Computed values

compound & space group & theory & result \\
\hline
Rb$_3$GePSe$_7$ & P$\bar{1}$ & r²SCAN+rVV10 & effective mass of holes in a direction inclined at 28° to [1$\bar{1}$1] 4.8 mₑ; effective mass of holes in a direction inclined at 13° to [11$\bar{1}$] 7.6 mₑ; effective mass of holes in a direction inclined at 7° to [011] 14 mₑ \\
TlGaMo$_2$O$_8$ & P$\bar{3}$m1 & r2SCAN & hole effective mass in the ab plane 8.7 mₑ; hole effective mass along the c axis 1.2 mₑ \\
Na$_4$Co$_7$O$_{14}$ & P$\bar{6}$ & r²SCAN+U & hole effective mass in the ab plane 25 mₑ; hole effective mass along the c axis 5.0 mₑ \\
MgMoF$_5$ & P2$_1$/c & r²SCAN+U & effective mass of holes in the b direction 16 mₑ; effective mass of holes in a direction inclined at 8° to [101] 19 mₑ; effective mass of holes in a direction inclined at 16° to [10$\bar{1}$] 38 mₑ \\
RuS3Cl8 & P-1 & r²SCAN+rVV10 & effective hole mass along a direction tilted 9° from the c axis 10 mₑ; m$_h$* (16° from b*) 44 mₑ \\
Na$_3$LiZnRuO$_6$ & C2 & r2SCAN & hole band mass in a direction inclined at 2° to [100] 2.0 mₑ; effective mass of holes in the b direction 3.0 mₑ; hole effective mass at 2° from the normal to the ab plane 21 mₑ \\
hexagonal perovskite Ba$_3$Cr$_2$WO$_9$ & - & r²SCAN+U & hole effective mass in the ab plane 5.9 mₑ \\
CsRbK$_2$Sb$_2$O$_5$ & Cm & r2SCAN & effective mass of holes in a direction inclined at 13° to [10$\bar{1}$] 2.2 mₑ; hole effective mass at 21° from the normal to the ab plane 4.0 mₑ; effective mass of holes in the b direction 15 mₑ \\